DFT results

Formula; Symmetry; Theory; Remark; Result
CsAlSe2; C2/c; SevenNet-l3i5+D3(BJ) (machine-learned potential); without LO-TO splitting; highest Γ-point phonon frequency 404 cm⁻¹
Sc₂InSe; #160; GGA-PBEsol; -; "electronic density of states near the Fermi level (within about 0.2 eV) 0.634 states/eV per atom; Fermi-surface average of vF 3.494 10⁵ m/s"